1. alpha-MgPd3 (I4/mmm), Cd substituting for Pd (site 1 of 3), 8.33% Cd: DFT-r2SCAN (remark: doubtful) mean density of states in a window of roughly ±0.4 eV centred on E_F 0.488 states/eV per atom
2. TaRhTe₃S, two-dimensional crystal: DFT-PBE (remark: doubtful) mean density of states in a window of roughly ±0.4 eV centred on E_F 0.234 states/eV per atom
3. TaW₃S₄Se₄ (P3m1, No. 156): r²SCAN+rVV10 mean density of states in a window of roughly ±0.4 eV centred on E_F 0.186 states/eV per atom
4. LaNi4Ga (P-6m2): DFT-PBE mean density of states in a window of roughly ±0.4 eV centred on E_F 0.694 states/eV per atom
5. Hf₄ZrN₅ (Cm, No. 8), neutral missing Hf atom (site 3 of 4), 30-atom cell: DFT-PBEsol mean density of states in a window of roughly ±0.4 eV centred on E_F 0.303 states/eV per atom
6. Mg₁₄SnSb (Amm2, No. 38), neutral Sb on the Mg site (site 5 of 7), 32-atom cell: DFT (LDA) (remark: doubtful) mean density of states in a window of roughly ±0.4 eV centred on E_F 0.383 states/eV per atom
7. GeSi₂C₂Sn (I4̄m2, No. 119), neutral missing Sn atom, 30-atom cell: DFT-r2SCAN mean density of states in a window of roughly ±0.4 eV centred on E_F 0.206 states/eV per atom
8. CoNiAl2 (Imm2), neutral Co vacancy (site 3 of 3), 24-atom cell: LAK mean density of states in a window of roughly ±0.4 eV centred on E_F 0.323 states/eV per atom, spin polarisation near the Fermi level 7.40 %, net magnetic moment of the simulation cell (spin only) 5.172 Bohr magnetons, largest local spin magnetic moment μ_spin 1.192 Bohr magnetons
9. HfZrN₂ (R3̄m, No. 166), Mo at the Zr position, 1 in 7: DFT-PBEsol mean density of states in a window of roughly ±0.4 eV centred on E_F 0.334 states/eV per atom
10. CoFe (P2₁/m, No. 11), neutral Co on the Fe site, 32-atom cell: DFT-PBEsol mean density of states in a window of roughly ±0.4 eV centred on E_F 0.979 states/eV per atom, spin polarisation near the Fermi level -56.57 %, net magnetic moment of the simulation cell (spin only) 67.72 Bohr magnetons, largest local spin magnetic moment μ_spin 2.578 Bohr magnetons
11. AgCuNiSn (Pm): rev-vdW-DF2 mean density of states in a window of roughly ±0.4 eV centred on E_F 0.438 states/eV per atom
12. Co₂SiGe (P4/mmm, No. 123): DFT-PBEsol mean density of states in a window of roughly ±0.4 eV centred on E_F 0.691 states/eV per atom, spin polarisation near the Fermi level -32.32 %, largest local spin magnetic moment μ_spin 0.575 Bohr magnetons, alloy formation enthalpy from the Pm3̄m parent compounds CoSi and CoGe 36.47 meV per atom
13. Ta₃Zr₃Sn₂ (Pmm2, No. 25): DFT-PBEsol mean density of states in a window of roughly ±0.4 eV centred on E_F 1.223 states/eV per atom
14. HfZr₃N₄ (P6̄m2, No. 187), O at the N position (next to 3 Hf and 3 Zr), 1 in 16: DFT-PBE mean density of states in a window of roughly ±0.4 eV centred on E_F 0.280 states/eV per atom
15. ZrTiSe₂Te₂, I at the Se position (next to 2 Ti and 1 Zr) in a sheet, 8.33% I: DFT-PBE (remark: doubtful) mean density of states in a window of roughly ±0.4 eV centred on E_F 0.377 states/eV per atom
16. hexagonal Ta₅Si₃ (P6₃/mcm, No. 193), neutral interstitial C atom, 32-atom cell: DFT-r2SCAN mean density of states in a window of roughly ±0.4 eV centred on E_F 0.424 states/eV per atom